Computed values

Crystal & Space group & System & Method & Remark & Result \\
\hline
amorphous In-Ga-Zn oxide (In:Ga:Zn = 1:4:1) & - & Ga atom (with a share of the trapped electrons; neighbours O at 1.95, 2.01, 2.03 and 2.07 Å; nearest metal Ga at 2.54 Å; 1.68 Å from the defect) at an O vacancy (charge 0; the missing O was bonded to 2 Ga; nearest metals Ga at 1.7 Å, Ga at 1.7 Å, Zn at 2.7 Å, Ga at 2.9 Å and Zn at 3.1 Å) & r2SCAN ΔSCF & not checked against measurements; a learned potential made the glass & core-level Ga 2p binding-energy shift (relative to its element's mean in the defect-free film) -0.25 eV \\
H adsorbed as a single atom on CoAl(110) with Al/Co termination and 13.2 Al per nm² preadsorbed & - & 0.91 nm² of surface per periodic cell & rev-vdW-DF2 & the surface itself rearranges & net Bader charge on the adsorbate -0.79 e; work function change on adsorption -0.02 eV; highest harmonic wavenumber of the adsorbate 1060 cm-1 \\
α-cristobalite SiO$_{2}$(101) with 4.9 Q3 silanols (single Si-OH) per nm² & - & reaction O-BiCl2* + Sb(SiMe3)3 → O-BiCl(Sb(SiMe3)2)* + SiMe3Cl (ligand swap with a co-reactant; following O-H* + BiCl3 → O-BiCl2* + HCl; the grafted Bi is bonded to one O of the surface), cell cross-section 1.63 nm² parallel to the surface & ωB97M-V//r2SCAN+rVV10 & not checked against measurements & activation barrier (from the adsorbed state) 0.92 eV; transition-state energy (relative to the separated reactants) -0.23 eV; reverse barrier (from the adsorbed products) 1.06 eV; overall barrier (largest rise from any state to a later one, desorption included) 0.92 eV \\
wurtzite ZnO & P63mc & Cu on Zn's site next to Mg on Zn's site, charge 0, spin 1/2, about C1 symmetry, nucleus: O with 1 Cu at 1.89 Å and 3 Zn at 1.99 Å, 1.89 Å from the atom with the most spin & HSE & - & isotropic ¹⁷O hyperfine coupling a -39.4 MHz; axial ¹⁷O hyperfine coupling b (A∥ = a + 2b) -17.0 MHz; quadrupole coupling eQVzz/h of ¹⁷O -1.83 MHz; field-gradient asymmetry η 0.04; net spin on the atom (in its Voronoi cell) 0.096 electrons; net s spin on the atom (in its PAW sphere) 0.005 electrons \\